According to SevenNet-0 (machine-learned potential), CdHgZnS₃ (P2₁) (remark: without LO-TO splitting) has a top zone-centre optical mode of 281 cm^-1.

At the DFT (PBEsol) level, BeHgS₂ (I4̄2d) shows an average electron effective mass of 0.21 mₑ.

According to r2SCAN meta-GGA, a Pt_Cu center (site 1 of 2) in copper (C2/m) (substituted fraction x = 1/27) has a density of electronic states g(E) within roughly 0.4 eV on either side of the Fermi level of 0.271 states/eV per atom.

At the HSEsol level, a (010) slab of Hf₅TaC₆ (C2/m) (9.7 Å slab) shows an E_vac − EF of 3.23 eV.

At the DFT (PBEsol) level, the (10-10) surface of Li4SrBi2 (R-3m) (4.1 Å film) shows an average nearest-neighbour interatomic distance of 2.746 Å, a film thickness (nucleus to nucleus) of 4.334 Å and a shortest interatomic contact of 2.536 Å.

According to optB88-vdW, a neutral Se vacancy (next to 2 Hf and 1 Sn) in a sheet of HfSn2S2Se4 (27-atom cell) (remark: doubtful) has a conduction band minimum below the vacuum level of 5.47 eV.

At the HSE06 hybrid DFT level, a (100) slab of YRh₂Zn₂ (P4/mbm) (10.8 Å slab) (remark: doubtful: it includes the strain energy of another functional's geometry) shows an E_surf of 1.79 J m⁻².

According to DD-RSH-CAM, a Sn_P center (site 3 of 5) in In₆Al₂P₅As₃ (P1) (substituted fraction x = 1/10) has a computed largest Eg near the Fermi energy of 0.502 eV and a computed energy of the lowest unoccupied state relative to the highest occupied state of 0.000 eV.

At the HSE06 hybrid DFT level, a (010) slab of ScHfGe₄ (Amm2) (3.8 Å slab) (remark: doubtful: it includes the strain energy of another functional's geometry) shows an E_surf of 1.44 J m⁻².

According to PBEsol+D3, a Hᵢ⁰ center in CsRbIn₂O₂ (Cm) (supercell of 36 atoms) has a computed energy of the lowest unoccupied state relative to the highest occupied state of 0.146 eV.

According to HSE06 hybrid DFT, a (111) slab of CuSn₂ (Fm3̄m) (18.5 Å slab) has a computed band gap of 0.00 eV.

According to SOGGA, a Mg_Ag⁰ center in Ba₄MgAg₂ (P6₃/mmc) (42-atom supercell, referenced to the pure elements) (remark: doubtful: it includes the strain energy of another functional's geometry) has a formation enthalpy of 0.25 eV.